First-principles data

[HSE06 on r²SCAN+rVV10 geometries] Sc-doped layered hexagonal AlN (25% of cation sites, layers held flat), clamped to the wurtzite phase's (0001) plane at 0% biaxial strain, one quasi-random Al36Sc12N48 cell (remark: not checked against measurements): highest filled level relative to the wurtzite film's (aligned at the anions) = 1.51 eV, lowest empty level relative to the wurtzite film's (aligned at the anions) = -0.49 eV
[harmonic transition-state theory on optB88-vdW//rev-vdW-DF2] surface step SiH4* + F* → SiH3* + HF* on an Mo(110) slab carrying 7.1 preadsorbed F atoms per nm², 1.12 nm² cell (remark: the same calculation in rev-vdW-DF2 missed its lab check on clean surfaces' barriers; the layer rearranges into a higher form than its reference, and a lower one may exist; an adsorbed state may be short-lived; only an estimate, as no saddle converged): log10 of the backward rate constant in s⁻¹ (300 °C, per site at unit coverages) = 10.3
[r²SCAN + dilute-defect thermodynamics] tetragonal Mo5Si3 (No. 140), native molybdenum interstitial, having pushed one Si off its site (remark: not checked against measurements): effective formation energy at low temperature (stoichiometric crystal) = 5.73 eV
[r²SCAN-D4//ωB97X-D3(BJ)] the gas-phase dissociative electron attachment e⁻ + Co(EtCp)H → CoH⁻ + EtCp (remark: not checked against measurements; a ground state's spin is unsure): thermochemical threshold energy at 0 K = 2.44 eV
[B2GP-PLYP-D3(BJ)//ωB97X-D3(BJ)] the gas-phase dissociative ionization e⁻ + n-C3F7OCH3 → n-C3F7 + OCH3⁺ (rearranged) + 2 e⁻, parent molecule: heptafluoropropyl methyl ether (remark: this method's mean absolute error is over its lab check's limit): thermochemical threshold energy at 0 K = 11.35 eV
[transition-state theory with Eckart tunneling on r²SCAN-D4//ωB97X-D3(BJ)] gas-phase reaction SiHCl3 + H2O2 → SiHCl2OOH + HCl (remark: the same calculation in ωB97M-V missed its lab check on rates): log10 of the rate constant in cm³ molecule⁻¹ s⁻¹ (100 °C, high-pressure limit) = -23.8, log10 of the rate constant in cm³ molecule⁻¹ s⁻¹ (200 °C, high-pressure limit) = -21.8, log10 of the rate constant in cm³ molecule⁻¹ s⁻¹ (300 °C, high-pressure limit) = -20.4, log10 of the rate constant in cm³ molecule⁻¹ s⁻¹ (400 °C, high-pressure limit) = -19.4
[DFT (r2SCAN)] amorphous In-Ga-Zn oxide (In:Ga:Zn = 2:1:2), O atom (bonded to 2 In and 2 Zn; 3.11 Å from the defect) at an O vacancy (charge 0; the missing O was bonded to 2 In and 2 Zn; nearest metals Zn at 1.8 Å, In at 1.9 Å, Zn at 2.2 Å, In at 2.5 Å and In at 2.9 Å) (remark: such values missed their lab check; a learned potential made the glass; it may ionize in a larger cell): quadrupole coupling C_Q of ¹⁷O = -2.26 MHz, field-gradient asymmetry η = 0.88
[DFT (r2SCAN)] amorphous indium gallium zinc oxide with an atomic ratio of In:Ga:Zn = 3:2:1, Zn atom (bonded to 4 O and 1 H; to 5 O without the defect; 2.03 Å from the defect) at an O vacancy holding two H (charge 0; as two H on metals; the missing O was bonded to 2 In and 1 Zn; nearest metals In at 2.0 Å, Zn at 2.3 Å, In at 2.4 Å, Ga at 2.8 Å and Ga at 3.4 Å) (remark: such values missed their lab check; a learned potential made the glass): quadrupole coupling C_Q of ⁶⁷Zn = 23.6 MHz, field-gradient asymmetry η = 0.76
[CCSD(T)//PBE0-D3(BJ)] gas-phase reaction Co(MeCp)2 + H2 → Co(MeCp)H + MeCpH (remark: not checked against measurements; a ground state's spin is unsure; a large T1 diagnostic): reaction enthalpy at 298 K = 221.8 kJ/mol
[HSE06 on r²SCAN geometries] low-density amorphous InGaZnO4 (5.24 g/cm³), O atom (bonded to 1 Ga and 2 Zn; 3.33 Å from the defect) at an O vacancy holding one H (charge +1; as H on metal; the missing O was bonded to 2 Ga and 2 Zn; nearest metals Ga at 1.8 Å, Ga at 1.9 Å, Zn at 2.6 Å, Zn at 3.3 Å and Zn at 3.6 Å) (remark: such values missed their lab check; a learned potential made the glass): quadrupole coupling C_Q of ¹⁷O = -3.50 MHz
[r²SCAN+rVV10] supported Au_6 cluster on bare θ-TaN(0001), Ta-terminated, unreacted with the surface (remark: this method missed its lab check; a larger cell may hold a lower, longer shape; the program warned about an electronic state; the slab's magnetism may be an artefact): energy of the heaped or upright form less the flat-lying form = 1.27 eV
[transition-state theory on r²SCAN+rVV10] bare Ru(0001), reaction HfCp(NMe2)3 → Hf(C5H5)(NMe2)2* + NMe2* (HfCp(NMe2)3 = (cyclopentadienyl)tris(dimethylamido)hafnium) at a full inhibitor layer of butanoic acid (bound by nPrCOOH → C4H7O2* + ½ H2; 6.3 per nm²), 1.57 nm² cell, gas at 10 Pa (remark: not checked against measurements; a surface atom is drawn up, over an unknown barrier; an inhibitor lifts off the surface, over an unknown barrier; from a constrained structure, not a true saddle; includes a rearrangement of the surface; its electronic state is in doubt; the inhibitors move aside, over an unknown barrier; with estimated vibrations): Arrhenius activation energy of the reaction from the adsorbed state (250 °C) = 6.45 eV, log10 of the prefactor of the reaction from the adsorbed state in s⁻¹ (250 °C) = 8.4, log10 of the rate constant of the reaction from the adsorbed state in s⁻¹ (250 °C) = -53.8, log10 of the reaction probability per collision (250 °C) = -68.0
[DFT (r2SCAN)] wurtzite Al0.75Sc0.25N with 50% Ga on the cation sublattice, stress-free, one quasi-random Ga24Sc12Al12N48 cell, lowest unconstrained path found for polarization reversal in 48 formula units (remark: not checked against measurements): switching barrier = 86.6 meV per formula unit
[RPBE on r²SCAN geometries] cubic AlNi (No. 221), vacancy-mediated migration of cobalt, on Al's site, paired with a vacancy of Al (remark: the same calculation in r2SCAN missed its lab check; an upper bound): activation energy of diffusion at a fixed vacancy concentration = 1.62 eV
[HSE06-D3(BJ)//r²SCAN+rVV10] alpha-cristobalite SiO2 (101) surface, single silanol coverage 4.9 /nm², reaction O-H* + B(OEt)3 → O-B(OEt)2* + EtOH (first ligand exchange), 1.63 nm² cell (remark: not checked against measurements): adsorption energy before reaction (negative if bound) = -1.10 eV, reaction energy (from the separated reactants to the separated products) = -0.43 eV, reaction energy (from the separated reactants to the separated products, at the best site found) = -0.56 eV, reaction energy (from the separated reactants to the adsorbed products, before desorption) = -0.96 eV, desorption energy of the gaseous product = 0.53 eV
[LC-ωPBE-D3(BJ)/SMD//B3LYP-D4] HF2⁻-induced cleavage in water of the Si-Cl bond of Si(OSiH3)(OH)2-Cl (a model cluster for SiO2 containing Cl residues), 3 further explicit waters, etchant at 1 mol/L, associative path (remark: this method missed its lab check): Gibbs energy barrier at 25 °C (largest rise from the reactants or any minimum reached first) = 36.8 kJ/mol, log10 of the Eyring rate per bond in s⁻¹ (25 °C, 1 mol/L of etchant) = 6.3
[B2GP-PLYP-D3(BJ)//ωB97X-D3(BJ)] gas-phase dissociative electron attachment e⁻ + SnMe3I → SnMe2I⁻ + CH3 (remark: not checked against measurements): thermochemical threshold energy at 0 K = 0.38 eV
[r²SCAN on r²SCAN+rVV10 geometries] Y in place of Hf paired with a vacancy of O at the 180° domain wall on (010) in polar orthorhombic (Pca21) HfO2, with the tetragonal pattern reversed and the polar layers in register, which is locally Pbca, charge +1, defect at (0, 0, 0) and (0.25, -0.25, -0.25) of the non-polar parent's cell, 3-fold O site, one defect per 53 Å² of wall, wall moving with oxygen staying in its cation tetrahedron (remark: not checked against measurements; uncorrected for its images' field, which can attract the wall): barrier for the wall to step through the defect (easier direction) = 0.485 eV, barrier for the wall to step through the defect (harder direction) = 0.756 eV, highest overall climb for the wall to pass the defect (easier direction) = 2.148 eV, highest overall climb for the wall to pass the defect (harder direction) = 2.303 eV
[LAK on r²SCAN geometries] a-In-Zn-O (cation ratio In:Zn = 1:5), interstitial H (charge 0; as H on metal; nearest metals Zn at 1.7 Å, Zn at 2.2 Å, Zn at 2.6 Å, In at 2.6 Å and Zn at 2.6 Å) (remark: not checked against measurements; a learned potential made the glass; this form is never the stable one in HSE06): standard deviation of the whole ESR pattern from In, Ga and H hyperfine splittings = 18.7 mT, standard deviation of the whole ESR pattern from In, Ga and H hyperfine splittings (without the nucleus that adds most) = 9.4 mT, participation ratio of the spin (as a share of a cell of about 150 atoms) = 0.046
[rev-vdW-DF2] surface reaction Al(CH3)2ClI(a) → Al(CH3)2Cl(a) + I(a) on the Al termination of θ-CuAl2(001) in the presence of preadsorbed Cl (8.2 atoms per nm²), 1.46 nm² cell (remark: this method missed its lab check on clean surfaces' barriers; the surface itself rearranges; the layer rearranges into a higher form than its reference, and a lower one may exist; only an estimate, as no saddle converged): activation barrier from the adsorbed reactant = 0.36 eV, reverse activation barrier from the separately adsorbed products = 0.31 eV
[r²SCAN on HSE06 geometries] hexagonal La2O3 (P-3m1), Al on La's site, charge -1, spin 1/2, about Cs symmetry, nucleus: O with 4 La at 2.32 to 2.43 Å, 2.43 Å from the atom with the most spin, mean of 2 alike (remark: the cell is far too small for this state; in a test radical the isotropic part was over 25% off the all-electron value): isotropic ¹⁷O hyperfine coupling a = -4.07 MHz, axial ¹⁷O hyperfine coupling b (A∥ = a + 2b) = -3.91 MHz
[ωB97X-D3(BJ)] gaseous SnH3(NCO)⁻, doublet, anion of: trihydrido(isocyanato)tin: largest H-Sn-N angle = 163 degrees
[LAK on r²SCAN geometries] antimony-doped Si3Ge (P-4m2) with [Sb_Ge] = 1.5×10²¹ cm⁻³ (12.5% of that sublattice), ordered alloy, periodic array of neutral dopants, at the undoped r2SCAN lattice, no spin-orbit coupling (remark: not checked against measurements): energy of the conduction valley at 0.33 of the way from Γ to Z relative to the band edge (undoped host) = 0.156 eV, change on doping in the energy of the conduction valley at 0.33 of the way from Γ to Z relative to the band edge = 0.104 eV
[PBEsol on rescaled r²SCAN geometries] cubic W (No. 229), free-standing (111) slab, 0.73 nm thick,, 8 atomic layers (remark: this method missed its lab check on elements' work functions): work function = 4.36 eV
[r²SCAN+rVV10] gaseous tetrakis(trifluorophosphine)platinum (Pt(PF3)4), F atom (bonded to P; one of 12 alike), isolated molecule: bond length F-P = 1.56 Å
[rev-vdW-DF2] TiO2 (anatase, (101) surface, no adsorbates), ordered monolayer of the amine C6H7N (R-NH2 → RNH2*, R = phenyl), 2.58 molecules per nm², 1 per cell (remark: this kind of calculation missed its lab check; such tilts were far too large): tilt of the tails from the surface normal = 61 degrees
[ωB97M-V//ωB97X-D3(BJ)] gaseous TeS, name: tellurium monosulfide (remark: not checked against measurements): vertical ionization energy = 8.72 eV, adiabatic ionization energy = 8.68 eV, vertical electron affinity = 1.90 eV, anion vertical detachment energy = 2.13 eV
[ωB97M-V/C-PCM//B3LYP-D4] the aqueous cleavage of the Si-O bond of Si(OH)F2-OSiH3 (a cluster model of SiO2) by HF with H3PO4, 3 further explicit waters, etchant at 1 mol/L, its parts already together, associative path (remark: this method missed its lab check): Gibbs energy of the reactant complex relative to the separated reactants (25 °C) = 21.1 kJ/mol, Gibbs energy of the first transition state relative to the separated reactants (Si-F forms and H transfer, 25 °C) = 48.3 kJ/mol, Gibbs energy of the first intermediate relative to the separated reactants (adduct, 25 °C) = 26.7 kJ/mol, Gibbs energy of the second intermediate relative to the separated reactants (adduct, 25 °C) = 61.0 kJ/mol, Gibbs energy of the product complex relative to the separated reactants (25 °C) = 27.9 kJ/mol
[HSE06 (partly with r²SCAN force constants) + T-matrix and Boltzmann transport] zinc-blende AlP (No. 216), phosphorus monovacancy (V_P), charge +1, no free-carrier scattering, 1e20 defects/cm³ (remark: the same calculation in r2SCAN missed its lab check on dopants that give free carriers; the defect's scattering is probably a little low; a lower structure may have been missed; this charge state may not be the stable one; rough, as an atom is too loosely held to be harmonic): mean phonon-defect scattering rate (1 THz) = 2.2 ns⁻¹, mean phonon-defect scattering rate (1.5 THz) = 67 ns⁻¹, mean phonon-defect scattering rate (2 THz) = 300 ns⁻¹, mean phonon-defect scattering rate (3 THz) = 42 ns⁻¹, mean phonon-defect scattering rate (4 THz) = 85 ns⁻¹, mean phonon-defect scattering rate (6 THz) = 130 ns⁻¹
[optB88-vdW//rev-vdW-DF2] SiH3Cl_ads → SiH3_ads + Cl_ads on silicon-terminated tetragonal MoSi2(112) (remark: not checked against measurements): reaction energy (each species adsorbed separately) = -1.19 eV
[r²SCAN+rVV10] Ti_3/graphene, unreacted with the surface (remark: this method missed its lab check): energy of the heaped or upright form less the flat-lying form = 0.85 eV
[PBEsol on r²SCAN+rVV10 geometries] a free-standing (0001) film of 8 cation layers cut from α (corundum, R-3c) Ga2O3, indexed on a 5.0 × 5.0 × 13.4 Å cell, bare (remark: not checked against measurements): surface energy (mean of both faces) = 1.1 J/m², energy relative to the bulk β (C2/m) phase = 211.5 meV per cation, energy of the crystal that it was cut from relative to the bulk β (C2/m) phase = 24.7 meV per cation, magnitude of the difference between its faces' vacuum levels = 0.00 eV